First-principles data

Q: What does DD-RSH-CAM+SOC give for C3Mg2 (Pnnm)?
A: The theoretical band gap is 2.95 eV.

Q: What does PBEsol give for Sc5InN6 (P2/m)?
A: The V/N is 11.4 Å3/atom.

Q: What does MACE-MPA-0 (machine-learned potential) give for La3P2Te (Immm)?
A: The lowest optical-branch frequency at the BZ center (negative for an imaginary mode) is 67.97 1/cm.

Task: estimate the r2SCAN result for CaGaRh2Si (I4mm) (under 15 GPa pressure).
Answer: volume strain εV -9.639 %